Computed values

one adsorbed Re atom on an Pd(111) substrate was studied in r2SCAN+rVV10 (remark: this method missed its lab check on barriers; functionals disagree on its spin; the slab's magnetism may be an artefact), where its hopping barrier along the easiest diffusion direction equals 0.085 eV.

Within PBEsol, one adsorbed Au atom on an Pt(100) substrate (remark: the same calculation in r2SCAN+rVV10 missed its lab check on barriers) is found to have a hopping barrier along the easiest diffusion direction of 0.727 eV and an exchange-mechanism migration barrier of the adatom at the surface of 0.736 eV.

Within PBEsol, an isolated W adatom on 2 ML of pseudomorphic Ir on Ru(0001) (remark: not checked against measurements; the added element's arrangement is assumed) is found to have a hopping barrier along the easiest diffusion direction of 0.701 eV.

one adsorbed Zn atom on an Al(110) substrate was studied in r2SCAN+rVV10 (remark: this method missed its lab check on barriers), where its hopping barrier along the easiest diffusion direction equals 0.403 eV, its ΔE_hop, second easiest direction equals 0.759 eV and its exchange-mechanism migration barrier of the adatom at the surface equals 0.461 eV.

Within r2SCAN+rVV10, a single F adatom on bare InP(110) (remark: this method missed its lab check on barriers; the search for paths was incomplete; a saddle lies slightly off the traced path; a lower route may have been missed) is found to have a hopping barrier along the easiest diffusion direction of 0.326 eV and a ΔE_hop, second easiest direction of 1.006 eV.

Within r2SCAN+rVV10, a lone Al adatom on 1.5% biaxially compressed Mo(110) (remark: not checked against measurements) is found to have a hopping barrier along the easiest diffusion direction of 0.496 eV.

Within PBEsol, a single Si adatom on bare α-Al2O3(0001) (remark: the same calculation in r2SCAN+rVV10 missed its lab check on barriers) is found to have a hopping barrier along the easiest diffusion direction of 0.579 eV.

a lone Ni atom adsorbed on Rh(111) with both in-plane lattice constants expanded by 3% was studied in r2SCAN+rVV10 (remark: not checked against measurements; the slab's magnetism may be an artefact), where its hopping barrier along the easiest diffusion direction equals 0.256 eV.

a lone Mn adatom on 3% biaxially compressed Ag(111) was studied in r2SCAN+rVV10 (remark: not checked against measurements), where its hopping barrier along the easiest diffusion direction equals 0.038 eV.

Within r2SCAN+rVV10, one adsorbed Co atom on an Zn(0001) substrate (remark: this method missed its lab check on barriers; the adatom is metastable, as it's lower once it enters or rearranges the surface; functionals disagree on its spin) is found to have a hopping barrier along the easiest diffusion direction of 0.057 eV and an exchange-mechanism migration barrier of the adatom at the surface of 0.457 eV.

a single Ni adatom on monolayer WS₂ was studied in HSE06//r2SCAN+rVV10 (remark: the same calculation in r2SCAN+rVV10 missed its lab check on barriers), where its hopping barrier along the easiest diffusion direction equals 0.855 eV.

a Si adatom on bare RuO₂(110) was studied in RPBE (remark: the same calculation in r2SCAN+rVV10 missed its lab check on barriers; the slab's magnetism may be an artefact), where its hopping barrier along the easiest diffusion direction equals 0.771 eV and its ΔE_hop, second easiest direction equals 1.626 eV.

Within PBEsol, a lone Ti atom adsorbed on Cu(110) with both in-plane lattice constants expanded by 1.5% (remark: not checked against measurements; the adatom is metastable, as it's lower once it enters or rearranges the surface) is found to have a hopping barrier along the easiest diffusion direction of 0.127 eV, a ΔE_hop, second easiest direction of 1.627 eV and an exchange-mechanism migration barrier of the adatom at the surface of 0.171 eV.

a single Y adatom on bare AlN(10-10) was studied in r2SCAN+rVV10 (remark: this method missed its lab check on barriers), where its hopping barrier along the easiest diffusion direction equals 0.820 eV and its ΔE_hop, second easiest direction equals 2.689 eV.